DFT results

gas-phase dissociative electron attachment e⁻ + GeMe3(Me-amd) → GeMe3 + Me-amd⁻, Me-amd: N,N'-dimethylacetamidinato by r2SCAN-D4//ωB97X-D3(BJ) (remark: not checked against measurements) → reaction threshold energy from thermochemistry at 0 K 1.53 eV
dissociative electron attachment to gas-phase B(CF3)3 producing B(CF3)2⁻ and CF3 by ωB97M-V//ωB97X-D3(BJ) (remark: not checked against measurements; a ground state's spin is unsure) → reaction threshold energy from thermochemistry at 0 K 2.34 eV
ionizing electron–molecule collision e + Al(OAc) → OAc + Al⁺ + 2e in the gas phase by CCSD(T)//ωB97X-D3(BJ) (remark: not checked against measurements) → reaction threshold energy from thermochemistry at 0 K 11.40 eV
gas-phase electron-impact dissociative ionization e + SiF2(NH2) → SiF(NH2)⁺ + F + 2e by CCSD(T)//ωB97X-D3(BJ) (remark: not checked against measurements) → reaction threshold energy from thermochemistry at 0 K 13.87 eV
the gas-phase dissociative ionization e⁻ + Mo(NtBu)(OH) → Mo(NtBu) + OH⁺ + 2 e⁻ by r2SCAN-D4//ωB97X-D3(BJ) (remark: not checked against measurements; a ground state's spin is unsure) → reaction threshold energy from thermochemistry at 0 K 18.39 eV
the gas-phase dissociative ionization e⁻ + Al(iPr) → Al + iPr⁺ + 2 e⁻ by r2SCAN-D4//ωB97X-D3(BJ) (remark: not checked against measurements) → reaction threshold energy from thermochemistry at 0 K 9.68 eV
the gas-phase dissociative ionization e⁻ + PH2(OH) → PH2⁺ + OH + 2 e⁻ by ωB97M-V//ωB97X-D3(BJ) (remark: not checked against measurements) → reaction threshold energy from thermochemistry at 0 K 13.50 eV
the gas-phase dissociative ionization e⁻ + YCl3(NH3) → YCl3 + NH3⁺ + 2 e⁻ by PBE0-D3(BJ)//ωB97X-D3(BJ) (remark: not checked against measurements) → reaction threshold energy from thermochemistry at 0 K 11.48 eV
the gas-phase dissociative ionization e⁻ + Al(tBu)Cl2 → AlCl2 + tBu⁺ + 2 e⁻ by B2GP-PLYP-D3(BJ)//ωB97X-D3(BJ) (remark: not checked against measurements) → reaction threshold energy from thermochemistry at 0 K 9.69 eV
ionizing electron–PH(SiH3) collision producing PH + SiH3⁺ + 2e in the gas phase by r2SCAN-D4//ωB97X-D3(BJ) (remark: not checked against measurements) → reaction threshold energy from thermochemistry at 0 K 11.08 eV
gas-phase electron-impact dissociative ionization CoH2 + e⁻ → H⁺ + CoH + 2e⁻ by PBE0-D3(BJ)//ωB97X-D3(BJ) (remark: not checked against measurements) → reaction threshold energy from thermochemistry at 0 K 16.00 eV
the gas-phase dissociative ionization e⁻ + TaOI → TaI⁺ + O + 2 e⁻ by ωB97M-V//ωB97X-D3(BJ) (remark: not checked against measurements; a ground state's spin is unsure) → reaction threshold energy from thermochemistry at 0 K 15.19 eV
the gas-phase dissociative electron attachment e⁻ + HfCl3(NH3) → HfCl2(NH3) + Cl⁻ by CCSD(T)//ωB97X-D3(BJ) (remark: not checked against measurements) → reaction threshold energy from thermochemistry at 0 K 1.80 eV
DEA reaction of an isolated Ru(N2) molecule yielding Ru⁻ and neutral N2 by PBE0-D3(BJ)//ωB97X-D3(BJ) (remark: not checked against measurements; an atom's spin-orbit lowering may be too small) → reaction threshold energy from thermochemistry at 0 K -0.08 eV
gas-phase ion-pair formation e⁻ + MgH(vinyl) → Mg(vinyl)⁺ + H⁻ + e⁻ by PBE0-D3(BJ)//ωB97X-D3(BJ) (remark: not checked against measurements) → reaction threshold energy from thermochemistry at 0 K 8.96 eV
gas-phase reaction e + Zr(OH) → OH⁺ + Zr + 2e by r2SCAN-D4//ωB97X-D3(BJ) (remark: not checked against measurements; an atom's spin-orbit lowering may be too small) → reaction threshold energy from thermochemistry at 0 K 18.18 eV
the gas-phase ion-pair formation e⁻ + YMeCl2 → YMeCl⁺ + Cl⁻ + e⁻ by CCSD(T)//ωB97X-D3(BJ) (remark: not checked against measurements) → reaction threshold energy from thermochemistry at 0 K 8.04 eV
Ge(OH)3 + Cl⁻ channel of DEA to gaseous GeCl(OH)3 by PBE0-D3(BJ)//ωB97X-D3(BJ) (remark: not checked against measurements) → reaction threshold energy from thermochemistry at 0 K 0.53 eV
electron-impact ion-pair formation from gas-phase WCl4(NH2) yielding WCl4⁺ and NH2⁻ by r2SCAN-D4//ωB97X-D3(BJ) (remark: not checked against measurements) → reaction threshold energy from thermochemistry at 0 K 10.54 eV
the gas-phase dissociative electron attachment e⁻ + CoCp(CO)(PH3) → Co(CO)(PH3) + Cp⁻ by PBE0-D3(BJ)//ωB97X-D3(BJ) (remark: not checked against measurements) → reaction threshold energy from thermochemistry at 0 K 1.52 eV
the gas-phase dissociative ionization e⁻ + BCl2(OiPr) → BCl(OiPr) + Cl⁺ + 2 e⁻ by B2GP-PLYP-D3(BJ)//ωB97X-D3(BJ) (remark: not checked against measurements) → reaction threshold energy from thermochemistry at 0 K 17.96 eV
the gas-phase dissociative electron attachment e⁻ + InMe(NHMe) → InMe⁻ + NHMe by PBE0-D3(BJ)//ωB97X-D3(BJ) (remark: not checked against measurements) → reaction threshold energy from thermochemistry at 0 K 1.06 eV
gas-phase electron-impact dissociative ionization e + GeHI → GeI⁺ + H + 2e by PBE0-D3(BJ)//ωB97X-D3(BJ) (remark: not checked against measurements) → reaction threshold energy from thermochemistry at 0 K 9.89 eV
gas-phase ion-pair formation e⁻ + GeMe3(OAc) → GeMe2(OAc)⁺ + CH3⁻ + e⁻ by PBE0-D3(BJ)//ωB97X-D3(BJ) (remark: not checked against measurements) → reaction threshold energy from thermochemistry at 0 K 9.11 eV
gas-phase ion-pair formation e⁻ + Al(EtCp)Me2 → Al(EtCp)Me⁺ + CH3⁻ + e⁻ by r2SCAN-D4//ωB97X-D3(BJ) (remark: not checked against measurements) → reaction threshold energy from thermochemistry at 0 K 8.12 eV
gas-phase electron-impact dissociative ionization e + ZnCl(OAc) → Zn(OAc)⁺ + Cl + 2e by B2GP-PLYP-D3(BJ)//ωB97X-D3(BJ) (remark: not checked against measurements) → reaction threshold energy from thermochemistry at 0 K 12.34 eV
dissociative electron attachment to gas-phase CI producing C⁻ and I by r2SCAN-D4//ωB97X-D3(BJ) (remark: not checked against measurements) → reaction threshold energy from thermochemistry at 0 K 1.40 eV
Mo(CO)5 + Cl⁻ channel of DEA to gaseous MoCl(CO)5 by PBE0-D3(BJ)//ωB97X-D3(BJ) (remark: not checked against measurements) → reaction threshold energy from thermochemistry at 0 K -0.95 eV
gas-phase DEA channel GeCl(OH)3 + e⁻ → GeCl(OH)2 + OH⁻ by CCSD(T)//ωB97X-D3(BJ) (remark: not checked against measurements) → reaction threshold energy from thermochemistry at 0 K 2.70 eV
gas-phase ion-pair formation e⁻ + AlH(NMe3) → AlH⁻ + NMe3⁺ + e⁻ by PBE0-D3(BJ)//ωB97X-D3(BJ) (remark: not checked against measurements) → reaction threshold energy from thermochemistry at 0 K 7.99 eV
the gas-phase dissociative electron attachment e⁻ + TaH5 → TaH4 + H⁻ by ωB97M-V//ωB97X-D3(BJ) (remark: not checked against measurements) → reaction threshold energy from thermochemistry at 0 K 1.86 eV
the gas-phase dissociative ionization e⁻ + CHI2 → CI2 + H⁺ + 2 e⁻ by ωB97M-V//ωB97X-D3(BJ) (remark: not checked against measurements) → reaction threshold energy from thermochemistry at 0 K 17.38 eV